Computed values

With DFT (r2SCAN), we obtain for Cr1 Cu1 Te2 (#164) (remark: the magnetic order is undecided) a net magnetic moment of 0.00 μB/atom.
With DD-r2SCANH, we obtain for Al3 Co1 O6 (#146) an excess of the least direct gap over the band gap by DD-r2SCANH of 0.04 eV.
With HSE06 with independent particles, at long wavelengths, we obtain for Tl3MoF6 (R-3) (wavelength: 193) a long-wave refractive index by independent particles on HSE06's bands of 1.80 and a long-wave birefringence by independent particles on HSE06's bands of 0.070.
Calculations on the (2-1-16) facet of As7 Li1 Na6 S14 Sc14 (#146) with r2SCAN+rVV10 yield a surface energy of 0.82 J/m2.
Calculations on Li2Si(CN2)3 (R-3c) with r2SCANh yield a volume of 9.6 Å³/atom.
Calculations on Ca2 Nb1 O4 (#55) with DFT (r2SCAN) yield a density of 4.38 g/cm³ and an energy above competing phases of 75 meV/atom.
Calculations on chromium diboride (#166) with DFT (r2SCAN) (remark: the magnetic order is undecided) yield a net magnetic moment of 0.00 μB/atom.
Calculations on Cu3 In1 (#225) with r2SCAN+rVV10 yield a formation energy of 0.01 eV/atom.
Calculations on S1 Se8 (#1) (temperature: 600, bands: hse06, carriers: holes, doping: 19) with strained cells' levels (r2SCAN, without spin-orbit coupling) yield a holes' deformation potential of 1.6 eV.
Calculations on Nb7 O9 Ti2 (#123) with r2SCAN+U yield a calculated band gap of 0.00 eV.
Calculations on SnF3 (C2/c) with r2SCAN+rVV10 yield a density of 4.97 g/cm³, an energy above competing phases of -12 meV/atom and a cohesive energy of 4.14 eV/atom.
Calculations on SiB2 (P6/mmm) with DFT (r2SCAN) yield a density of 3.08 g/cm³, an energy above competing phases of 686 meV/atom, a cohesive energy of 5.04 eV/atom and a states at Fermi level of 0.17 per eV per atom.
Calculations on Hf2 N2 O1 (#1) with DD-r2SCANH with spin-orbit coupling yield a calculated band gap of 3.38 eV.
With Boltzmann equation in r2SCAN, we obtain for Ge9O3N10 (P63/m) (temperature: 300) a mean width of the phonons, as a share of their frequency, in r2SCAN at 300 K of 0.4 % and a share of the lattice thermal conductivity that is tunnelling between modes at 300 K by the Boltzmann equation in r2SCAN of 2.46 %.
With DFT (r2SCAN), we obtain for the (110) facet of I1 Sb1 Te2 Zn4 (#121) a surface energy of 0.30 J/m2.
With DFT (r2SCAN), we obtain for Co4 Fe1 Ta1 (#156) a bulk modulus of 207 GPa.
With hybrid DFT (HSE06), we obtain for TlAgTe (Pnma) a calculated band gap of 1.08 eV.
With DD-r2SCANH with spin-orbit coupling, we obtain for O8 Sn3 Ti1 (#65) an excess of the least direct gap over the band gap by DD-r2SCANH of 0.22 eV.
With DFT (r2SCAN), we obtain for Ni3H4 (Pm-3m) a volume of 6.4 Å³/atom.
With DFT (r2SCAN), we obtain for Ag2 Al1 Bi1 O12 Te2 Zn2 (#142) a formation energy of -1.37 eV/atom.
Calculations on Ag2 S1 Te1 Tl2 (#11) with DFT (r2SCAN) yield a formation energy of -0.26 eV/atom.
With DFT (r2SCAN), we obtain for the (10-11) facet of K6 O1 (#176) a work function of 2.17 eV.
With hybrid DFT (HSE06), we obtain for Ga1 In4 P5 (#5) a net magnetic moment of 0.00 μB/atom.
Calculations on Cu3 O9 W2 (#62) with r2SCAN+U yield a volume of 14.0 Å³/atom.
With DFT (r2SCAN), we obtain for Co8 Fe4 Ga3 Si1 (#166) a formation energy of -0.30 eV/atom.
With DFT (r2SCAN), we obtain for SrAg3SF (P4/nmm) a density of 6.98 g/cm³, an energy above competing phases of 21 meV/atom and a states at Fermi level of 0.07 per eV per atom.
Calculations on Al6 Ca5 (#65) with r2SCAN, for the best-conducting or the mean polarisation yield an energy of the lowest plasmon for the best-conducting or the mean polarisation of 12.22 eV.
With DFT (r2SCAN), we obtain for calcite-type aluminum orthoborate (temperature: 300, grain: 20) a lattice thermal conductivity in its best direction at 300 K by the Boltzmann equation in r2SCAN of 45.22 W/(m K), a mean lattice thermal conductivity with one isotope of each element at 300 K by the Boltzmann equation in r2SCAN of 44.97 W/(m K), a share of the heat-carrying phonons' scattering that is by four-phonon collisions at 300 K by the Boltzmann equation in r2SCAN of 3.3 %, a free path beyond which half of the heat is carried at 300 K by the Boltzmann equation in r2SCAN of 36.7 nm, a lattice thermal conductivity along a at 300 K by the Boltzmann equation in r2SCAN of 45.22 W/(m K) and a lattice thermal conductivity along b at 300 K by the Boltzmann equation in r2SCAN of 45.22 W/(m K).
Calculations on RbNaW6Br3Cl11 (R3) (temperature: 300) with Boltzmann equation in PET-OMat, on a structure that the potential relaxed and DFT didn't yield a mean width of the phonons, as a share of their frequency, at 300 K by the Boltzmann equation in a learned potential of 13.36 %.
With DFT (r2SCAN), we obtain for B2 Co2 Y1 (#139) (spin-orbit: if heavy) a resistivity at 300 K of a square wire 8 nm wide in r2SCAN, with any correction for spin-orbit coupling of 21.6 μΩ cm.
With DFT (r2SCAN), we obtain for PbMo6O12 (R-3) a bulk modulus of 95 GPa.
With r2SCAN+rVV10, we obtain for Ba1 Sn19 Sr3 Zn4 (#161) a net magnetic moment of 0.00 μB/atom.